DFT results

Formula	Case	Functional	Remark	Initial-state ΔBE(Ga 1s) vs. the Ga mean in the defect-free film [eV]	Ga 1s BE shift (initial state only, same atom, defective minus pristine) [eV]
amorphous Ga-Zn oxide (Ga:Zn = 2:1)	Ga atom (bonded to 5 O; 3.19 Å from the defect) at interstitial H (charge -1; as H on metal; nearest metals Zn at 1.6 Å, Ga at 1.8 Å, Ga at 2.9 Å, Zn at 3.1 Å and Zn at 3.2 Å)	r²SCAN	not checked against measurements; a learned potential made the glass; usually not the lowest form at this charge; without the cell's charged background, about 0.2 eV higher per unit of positive charge; with the core hole its sign may differ	-0.33	-0.14
a-InGaZnO (In:Ga:Zn = 3:2:1)	Ga atom (bonded to 4 O; 2.45 Å from the defect) at an O vacancy (charge 0; the missing O was bonded to 1 In, 1 Ga and 1 Zn; nearest metals In at 1.8 Å, Ga at 2.5 Å, Zn at 2.6 Å, Zn at 2.7 Å and In at 3.3 Å)	r²SCAN	not checked against measurements; a learned potential made the glass; it may ionize in a larger cell; with the core hole its sign may differ	0.32	0.41
a-InGaZnO (In:Ga:Zn = 2:3:1)	Ga atom (bonded to 4 O; 3.65 Å from the defect) at interstitial H (charge -1; as H on metal; nearest metals In at 1.9 Å, In at 2.0 Å, Ga at 3.0 Å, Ga at 3.2 Å and In at 3.4 Å)	r²SCAN	not checked against measurements; a learned potential made the glass; the structure isn't a minimum in HSE06; usually not the lowest form at this charge; without the cell's charged background, about 0.2 eV higher per unit of positive charge; with the core hole its sign may differ	-0.48	-0.28
a-InGaZnO (In:Ga:Zn = 1:2:1)	Ga atom (bonded to 5 O; 2.79 Å from the defect) at interstitial H (charge -1; as a hydroxyl; nearest metals Ga at 2.5 Å, Ga at 2.5 Å, Ga at 2.8 Å, In at 2.8 Å and In at 3.0 Å)	r²SCAN	not checked against measurements; a learned potential made the glass; it may ionize in a larger cell; metals trap two of the electrons, and in HSE06 such forms are almost never as stable as charge +1; includes a lasting rearrangement of the glass; without the cell's charged background, about 0.2 eV higher per unit of positive charge; with the core hole its sign may differ	0.52	0.34
amorphous In-Ga-Zn oxide (In:Ga:Zn = 3:1:2)	Ga atom (bonded to 5 O; 2.49 Å from the defect) at an O vacancy with one H 2.8 Å away (charge -1; as H on metal; the missing O was bonded to 2 In, 1 Ga and 1 Zn; the metals nearest to the vacant site are In at 1.5 Å, In at 2.1 Å, Zn at 2.2 Å, Ga at 2.2 Å and Ga at 3.4 Å)	r²SCAN	not checked against measurements; a learned potential made the glass; metals trap two of the electrons, and in HSE06 such forms are almost never as stable as charge +1; without the cell's charged background, about 0.2 eV higher per unit of positive charge; with the core hole its sign may differ	0.36	-0.02
am-Ga2O3	Ga atom (bonded to 4 O; 3.32 Å from the defect) at an O vacancy holding one H (charge -1; as H on metal; the missing O was bonded to 3 Ga; nearest metals Ga at 1.9 Å, Ga at 1.9 Å, Ga at 2.0 Å, Ga at 2.6 Å and Ga at 3.2 Å)	r²SCAN	not checked against measurements; a learned potential made the glass; metals trap two of the electrons; without the cell's charged background, about 0.2 eV higher per unit of positive charge; with the core hole its sign may differ	-0.26	-0.48
a-InGaO (In:Ga = 1:5)	Ga atom (bonded to 5 O; to 4 O without the defect; 3.56 Å from the defect) at an O vacancy (charge +2; the missing O was bonded to 1 In and 2 Ga; nearest metals In at 2.3 Å, Ga at 2.5 Å, Ga at 2.9 Å, Ga at 3.1 Å and Ga at 3.3 Å)	r²SCAN	not checked against measurements; a learned potential made the glass; includes a lasting rearrangement of the glass; without the cell's charged background, about 0.2 eV higher per unit of positive charge; with the core hole its sign may differ	0.49	-0.36
amorphous In-Ga oxide (In:Ga = 1:1)	Ga atom (neighbours O at 1.95, 1.95, 1.97 and 1.97 Å; H at 1.55 Å; nearest metal In at 2.82 Å; 1.55 Å from the defect) at interstitial H (charge -1; as H on metal; nearest metals Ga at 1.5 Å, In at 2.0 Å, In at 2.8 Å, Ga at 3.1 Å and In at 3.5 Å)	r²SCAN	not checked against measurements; a learned potential made the glass; usually not the lowest form at this charge; without the cell's charged background, about 0.2 eV higher per unit of positive charge; with the core hole its sign may differ	-0.02	-0.17
amorphous In-Ga-Zn oxide (In:Ga:Zn = 5:1:6)	Ga atom (bonded to 4 O; 3.25 Å from the defect) at an O vacancy with one H 2.7 Å away (charge -1; as H on metal; the missing O was bonded to 2 In and 2 Zn; the metals nearest to the vacant site are In at 1.7 Å, Zn at 1.9 Å, In at 2.0 Å, Zn at 2.7 Å and Ga at 3.6 Å)	r²SCAN	not checked against measurements; a learned potential made the glass; it may ionize in a larger cell; metals trap two of the electrons, and in HSE06 such forms are almost never as stable as charge +1; without the cell's charged background, about 0.2 eV higher per unit of positive charge; with the core hole its sign may differ	0.26	-0.13
a-InGaZnO (In:Ga:Zn = 1:3:2)	Ga atom (bonded to 5 O; 3.14 Å from the defect) at interstitial H (charge -1; as H on metal; nearest metals In at 1.8 Å, In at 2.3 Å, Ga at 2.4 Å, Ga at 2.7 Å and Ga at 3.1 Å)	r²SCAN	not checked against measurements; a learned potential made the glass; usually not the lowest form at this charge; includes a lasting rearrangement of the glass; without the cell's charged background, about 0.2 eV higher per unit of positive charge; with the core hole its sign may differ	0.12	0.01
amorphous In-Ga-Zn oxide (In:Ga:Zn = 1:4:1)	Ga atom (bonded to 4 O; 2.97 Å from the defect) at interstitial H (charge -1; as H on metal; nearest metals Ga at 1.6 Å, Zn at 2.4 Å, Ga at 2.8 Å, Zn at 2.9 Å and Ga at 3.0 Å)	r²SCAN	not checked against measurements; a learned potential made the glass; usually not the lowest form at this charge; without the cell's charged background, about 0.2 eV higher per unit of positive charge; with the core hole its sign may differ	-0.16	-0.29
amorphous In-Ga-Zn oxide (In:Ga:Zn = 3:1:1)	Ga atom (bonded to 4 O; to 6 O without the defect; 2.65 Å from the defect) at interstitial H (charge -1; as a hydroxyl; nearest metals Ga at 2.5 Å, In at 2.6 Å, In at 2.6 Å, Ga at 2.6 Å and In at 3.1 Å)	r²SCAN	not checked against measurements; a learned potential made the glass; metals trap two of the electrons, and in HSE06 such forms are almost never as stable as charge +1; without the cell's charged background, about 0.2 eV higher per unit of positive charge; with the core hole its sign may differ	0.08	0.40
a-InGaO (In:Ga = 2:1)	Ga atom (bonded to 4 O; 3.91 Å from the defect) at interstitial H (charge -1; as H on metal; nearest metals In at 1.8 Å, In at 2.0 Å, In at 2.1 Å, Ga at 3.2 Å and In at 3.5 Å)	r²SCAN	not checked against measurements; a learned potential made the glass; usually not the lowest form at this charge; without the cell's charged background, about 0.2 eV higher per unit of positive charge; with the core hole its sign may differ	0.08	0.05
a-InGaZnO (In:Ga:Zn = 10:1:1)	Ga atom (with a share of the trapped electrons; neighbours O at 1.91, 1.92 and 1.96 Å; nearest metal In at 2.80 Å; 1.59 Å from the defect) at an O vacancy with one H 3.3 Å away (charge -1; as H on metal; the missing O was bonded to 2 Ga and 1 Zn; the metals nearest to the vacant site are Ga at 1.6 Å, In at 2.0 Å, Ga at 2.2 Å, Zn at 3.3 Å and In at 3.7 Å)	r²SCAN	not checked against measurements; a learned potential made the glass; it may ionize in a larger cell; metals trap two of the electrons, and in HSE06 such forms are almost never as stable as charge +1; includes a lasting rearrangement of the glass; without the cell's charged background, about 0.2 eV higher per unit of positive charge; with the core hole its sign may differ	0.05	0.12
amorphous In-Ga-Zn oxide (In:Ga:Zn = 1:3:6)	Ga atom (bonded to 4 O; 3.85 Å from the defect) at an O vacancy (charge +2; the missing O was bonded to 1 Ga and 2 Zn; nearest metals Zn at 2.3 Å, Zn at 2.4 Å, Ga at 2.5 Å, Zn at 2.9 Å and Ga at 3.0 Å)	r²SCAN	not checked against measurements; a learned potential made the glass; without the cell's charged background, about 0.2 eV higher per unit of positive charge; with the core hole its sign may differ	0.06	0.02
a-InGaO (In:Ga = 1:2)	Ga atom (bonded to 4 O; to 6 O without the defect; 2.18 Å from the defect) at an O vacancy with one H 3.4 Å away (charge +1; as H on metal; the missing O was bonded to 1 In and 3 Ga; the metals nearest to the vacant site are Ga at 1.8 Å, Ga at 2.0 Å, Ga at 2.2 Å, In at 2.7 Å and Ga at 3.3 Å)	r²SCAN	not checked against measurements; a learned potential made the glass; without the cell's charged background, about 0.2 eV higher per unit of positive charge; with the core hole its sign may differ	0.34	0.28